slab of Si(111) whose top-layer atoms are each capped with one H, etch step (*Si)SiH2F + H2O(g) → *SiH + SiH2F(OH)(g) (H2O breaking the last Si-Si back bond), 1.15 nm² cell by HSE06-D3(BJ)//r²SCAN+rVV10 with a CCSD(T) cluster correction (remark: r2SCAN+rVV10 missed its lab check on barriers) → activation barrier (from the adsorbed state) 1.37 eV, transition-state energy (relative to the separated reactants) 1.19 eV, reverse barrier (from the adsorbed products) 2.27 eV, overall barrier (largest rise from any state to a later one, desorption included) 1.37 eV
amorphous SiO2 with 4.1 OH per nm², reaction triazole → C2H2N3* + H* (by N-H scission, opening one of the surface's Si-O bonds; triazole = 1,2,4-triazole), 1.45 nm² cell by rev-vdW-DF2//r²SCAN+rVV10 (remark: r2SCAN+rVV10 missed its lab check on barriers; one patch of a glass that a learned potential made; the slab has a lower form) → activation barrier (from the adsorbed state) 1.48 eV, transition-state energy (relative to the separated reactants) 0.30 eV